Simulation summary

r2SCAN+rVV10 with HSE06 band edges predicts that the TiO2(110) [P42/mnm]/BaAl2Te4(100) interface has a valence-band offset (TiO2 minus BaAl2Te4) of -2.59 eV and a conduction-band offset (TiO2 minus BaAl2Te4) of -1.23 eV. r2SCAN+rVV10 with HSE06 band edges predicts that the BaGeF6(01-12)/BaSnF6(01-12) interface, lattice match 4 has a valence-band offset (BaGeF6 minus BaSnF6) of 0.508 eV and a conduction-band offset (BaGeF6 minus BaSnF6) of 1.31 eV.